Relaxed structures from a DFT study of the aqueous cleavage of the Ga-O bond of GaCl2(H2O)-OGa(OH)2(H2O) (a cluster model of Ga2O3) by H3PO4; 3 further explicit waters

They can include metastable forms and fragments. Learned potentials proposed many of the starting structures.

The reactants' complex (2 Cl, 2 Ga, 15 H, 12 O and 1 P atoms, singlet), relaxed in B3LYP-D4 in a continuum of water:
32
pbc="F F F"
O -1.472 1.313 -0.248
Ga -1.931 -0.416 -0.71
O -3.334 -0.776 -1.802
O -2.388 -1.302 0.946
O -0.291 -1.184 -1.257
Ga 0.668 -0.876 -2.851
O 1.519 0.817 -2.602
Cl 2.238 -2.385 -3.051
Cl -0.697 -0.733 -4.552
O 2.817 0.608 2.116
P 1.919 0.507 0.819
O 1.326 -0.892 0.694
O 0.752 1.543 1.121
O 2.751 0.938 -0.361
O 1.396 -0.146 4.219
O -0.409 -1.594 2.538
O -0.293 2.626 -2.307
H -2.194 1.802 0.178
H -3.285 -0.281 -2.634
H -1.627 -1.454 1.627
H -2.881 -2.136 0.853
H 0.83 1.572 -2.542
H 2.058 0.866 -1.724
H 2.321 0.348 2.955
H 0.987 0.608 4.671
H -0.098 1.432 0.587
H 0.369 -1.129 -0.472
H 0.652 -0.621 3.787
H 0.306 -1.401 1.859
H -0.298 -2.526 2.785
H -0.816 2.204 -1.576
H -0.895 2.668 -3.066

The products' complex (2 Cl, 2 Ga, 15 H, 12 O and 1 P atoms, singlet), relaxed in B3LYP-D4 in a continuum of water:
32
pbc="F F F"
O 3.036 2.094 -1.268
Ga 1.282 1.562 -1.172
O 0.902 1.339 0.719
O -0.115 2.603 -1.794
O 1.163 -0.11 -1.973
Ga -1.054 -2.197 0.14
O 0.775 -1.907 -0.28
Cl -1.688 -4.001 -0.931
Cl -1.3 -2.365 2.322
O -1.627 1.09 1.093
P -2.446 0.616 -0.07
O -2.423 1.606 -1.283
O -3.982 0.532 0.246
O -1.994 -0.775 -0.59
O -4.588 -1.487 1.79
O 2.355 -0.755 1.464
O 4.434 0.166 0.071
H 3.189 2.96 -0.86
H 1.399 0.58 1.138
H -0.057 3.53 -1.517
H -1.505 2.03 -1.486
H 0.916 -1.182 -1.034
H 1.368 -1.6 0.471
H -0.091 1.221 0.914
H -4.998 -2.211 1.289
H -4.244 -0.248 0.838
H 0.488 -0.138 -2.668
H -3.743 -1.853 2.105
H 2.579 -1.037 2.364
H 3.205 -0.496 1.005
H 3.985 0.885 -0.448
H 4.776 -0.45 -0.594

An intermediate (2 Cl, 2 Ga, 15 H, 12 O and 1 P atoms, singlet), relaxed in B3LYP-D4 in a continuum of water:
32
pbc="F F F"
O 2.229 0.786 1.207
Ga 0.459 1.277 1.109
O -0.566 -0.097 1.983
O -0.173 2.841 1.81
O -0.003 1.064 -0.718
Ga -0.194 -0.49 -1.768
O -3.048 0.278 1.34
Cl -2.261 -1.249 -1.583
Cl 0.312 0.004 -3.845
O 1.837 -3.904 -0.154
P 1.391 -2.436 0.15
O 0.28 -2.426 1.152
O 2.693 -1.717 0.677
O 1.026 -1.762 -1.198
O -1.703 2.86 -1.519
O -2.732 2.972 0.998
O 3.458 -4.258 -2.148
H 2.639 1.044 2.047
H -0.276 -1.027 1.703
H -3.092 -0.098 0.444
H 0.359 3.609 1.547
H -3.056 1.259 1.207
H 2.477 -4.027 -0.934
H 3.021 -4.054 -2.991
H -2.231 2.986 -0.693
H 4.209 -3.643 -2.104
H -1.56 -0.007 1.775
H -0.641 1.786 -1.044
H -3.275 3.656 1.416
H -1.82 3.047 1.39
H 2.553 -0.731 0.901
H -2.312 2.458 -2.158

The products' complex (2 Cl, 2 Ga, 15 H, 12 O and 1 P atoms, singlet), relaxed in B3LYP-D4 in a continuum of water:
32
pbc="F F F"
O 3.03 2.46 -0.515
Ga 1.555 1.384 -0.406
O 1.137 1.882 1.508
O -0.271 1.831 -0.862
O 1.614 -0.506 -0.07
Ga -1.746 -2.316 -0.28
O -0.273 -1.795 -1.298
Cl -3.622 -1.808 -1.334
Cl -1.639 -4.477 0.178
O -0.567 0.369 2.694
P -1.775 0.027 1.844
O -2.052 0.98 0.705
O -3.01 0.054 2.876
O -1.678 -1.45 1.358
O -0.586 0.248 -3.009
O 1.543 -1.279 2.415
O 1.909 0.918 -2.402
H 3.179 2.972 0.293
H 1.916 1.953 2.083
H -0.548 1.425 -1.723
H -0.982 1.506 -0.177
H 0.118 -2.54 -1.782
H 1.307 -2.217 2.479
H 0.456 1.305 2.001
H -0.605 -0.593 -2.481
H -3.87 -0.145 2.468
H 0.887 -1.033 -0.548
H -1.159 0.133 -3.78
H 0.72 -0.78 2.654
H 1.617 -0.812 0.898
H 2.306 1.654 -2.896
H 1.088 0.65 -2.893

The reactants' complex (2 Cl, 2 Ga, 15 H, 12 O and 1 P atoms, singlet), relaxed in B3LYP-D4 in a continuum of water:
32
pbc="F F F"
O -1.764 0.81 2.696
Ga -0.777 0.15 1.248
O 0.798 -0.191 2.523
O -2.342 0.379 -0.099
O 0.267 -0.553 -0.275
Ga 2.086 -0.954 -0.498
O 2.426 -1.722 1.162
Cl 2.287 -2.36 -2.187
Cl 3.326 0.845 -0.807
O -1.055 0.405 -2.399
P -0.442 1.715 -2.826
O -1.534 2.391 -3.785
O 0.84 1.456 -3.753
O 0.008 2.659 -1.755
O 0.507 -3.58 1.547
O -1.394 -1.774 1.554
O -0.014 1.997 0.769
H -2.547 1.301 2.412
H 1.228 0.629 2.814
H -2.871 1.178 0.06
H -2.01 0.445 -1.041
H 1.523 -0.774 2.143
H 3.365 -1.841 1.373
H -0.159 -0.293 -1.133
H -1.293 3.278 -4.105
H 0.692 0.825 -4.479
H 1.31 -3.004 1.462
H 0.594 -4.024 2.404
H -0.677 -2.486 1.571
H -1.888 -1.859 2.386
H -0.48 2.711 1.232
H -0.009 2.243 -0.212
